Computed values

hafnium oxide in Pca21, N–La defect pair (N(O)–La(Hf)), charge 0, at a 4-fold site of O, C1 symmetry, local vibrational mode: the only one, mainly a stretch of O-N by RPBE at r2SCAN's lattice (remark: its lab check passed, but had no case like this; the structure may be metastable in r2SCAN; may lie within the host's longitudinal optical band) → vibrational frequency in the harmonic approximation 783 cm⁻¹